{"formula": "Y3ScO6", "sg": "#36", "case": "point defect V_O, site 8b at 0.16 0.01 0.27, in the growth that favours it most", "xc": "r2SCAN with HSE06 band edges", "formation energy at the VBM for charge state +2 [eV]": -7.24, "formation energy at the VBM for charge state +1 [eV]": -3.78, "formation energy at the VBM for charge state 0 [eV]": 0.52, "formation energy at the VBM for charge state -1 [eV]": 5.34, "formation energy at the VBM for charge state -2 [eV]": 10.69}
{"formula": "pyrochlore-type Sc2Si2O7", "case": "point defect Zr_Sc", "xc": "r2SCAN with HSE06 band edges", "number of unpaired electrons (q = +1)": 0.00, "number of unpaired electrons (q = 0)": 1, "number of unpaired electrons (q = -1)": 2}
{"formula": "T2-MgAl2C2", "case": "point defect Be_Al", "xc": "HSE", "acceptor ionization energy (-1/0) [eV]": 0.02, "charge-state transition level (-1/0) under the CBM [eV]": 2.47}
{"formula": "Na2GeTeO6", "sg": "#163", "case": "(0001) slab, terminated by Na over 3 O", "xc": "r²SCAN", "calculated energy gap at the surface [eV]": 3.73}
{"formula": "monoclinic HfO2", "sg": "#14", "case": "(N_O + Mg_Hf) complex", "xc": "PBE0", "charge-state transition level (+1/+2) referenced to the VBM [eV]": 2.38, "charge-state transition level (0/+1) referenced to the VBM [eV]": 2.59, "charge-state transition level (-3/0) referenced to the VBM [eV]": 2.96}
{"formula": "HfTi4Bi4", "sg": "I4/m", "case": "(310) surface, ending in Bi over Ti, Bi and Ti", "xc": "r²SCAN", "work function Φ [eV]": 4.03}
{"formula": "rock-salt ScSe", "sg": "Fm-3m", "xc": "r²SCAN", "enthalpy of formation [eV atom⁻¹]": -1.80}
{"formula": "Ga2O3", "case": "Si migration by the interstitial mechanism, β-phase, charge +4", "xc": "RPA+ on HSE06's orbitals", "remark": "In r2SCAN a form with the displaced host atom further from the guest, or the host further rearranged, lies up to 0.2 eV below the lowest compact form; this method missed its lab check", "migration barrier along [0 0 1] [eV]": 1.29}
{"formula": "Sr2SnO4", "sg": "#64", "case": "point defect H_i, in the growth that favours it most", "xc": "r2SCAN with HSE06 band edges", "formation energy at the VBM for charge state +1 [eV]": -1.83, "formation energy at the VBM for charge state -1 [eV]": 5.49}
{"formula": "In2AlSb3", "sg": "I-4m2", "case": "interstitial H, in the growth that favours it most", "xc": "r2SCAN+rVV10 with HSE06 band edges", "energy of defect formation with the Fermi level at the gap centre [eV]": 1.68}
{"formula": "CuZn2GaTe4", "sg": "#121", "case": "(101) slab, terminated by half a layer of Cu over Te, from the bulk band edges", "xc": "r2SCAN+rVV10", "CBM depth below vacuum [eV]": 3.78}
{"formula": "BaHgSe2", "sg": "#26", "case": "point defect V_Se, site 2a at 0 0.23 0.62, in the growth that favours it most", "xc": "r2SCAN+rVV10 with HSE06 band edges", "remark": "further charges may be stable", "energy of defect formation with the Fermi level at the gap centre [eV]": 1.05}
{"formula": "ordered Mg0.25Cd0.5Zn0.25Te", "sg": "#82", "case": "point defect Tm_Cd, site 2c at 0 0.5 0.25", "xc": "HSE", "remark": "4f levels left out", "charge-state transition level (0/+1) referenced to the VBM [eV]": 2.12, "donor ionization energy (0/+1) [eV]": 0.02}
{"formula": "CuTe2I", "sg": "#14", "case": "(100) slab, terminated by I over Cu", "xc": "r2SCAN+rVV10", "displacement of surface iodine atoms away from the middle of the slab [angstrom]": 0.09}
{"formula": "Cu2Ga2TeSe3", "sg": "C2", "case": "(001) surface, ending in Se over Ga, from the bulk band edges", "xc": "HSE", "CBM depth below vacuum [eV]": 4.34}
{"formula": "alpha-Zr(SO4)2", "case": "(001) slab, terminated by half a layer of O over O, SO2, O, Zr, S, O, 2 O, 2 O, O, S, Zr, O, SO2, O and 2 O", "xc": "r²SCAN", "displacement of surface oxygen atoms away from the middle of the slab [angstrom]": 0.14}